Compound & Case & Theory & Remark & E$_{ads}$ (negative for stable adsorption) [eV] & E(adsorbate/surface) − E(surface) − ½E(Br$_2$) [eV] \\
\hline
atomic Br adsorbed on bare Si(100), with buckled dimers (p(2×2)) & coverage 0.85 per nm² & ωB97M-V//r²SCAN+rVV10 & the same calculation in r2SCAN+rVV10 missed its lab check & -3.30 & -2.29 \\